Computed values

GGA-PBEsol gives Ba2SbI (P3m1, No. 156) a density ρ of 4.290 g cm⁻³, an avg. NN distance rNN of 3.423 Å, an a of 5.082 Å, a c-axis length of 9.056 Å and a mean first-shell distance at the Ba site of 3.478 Å.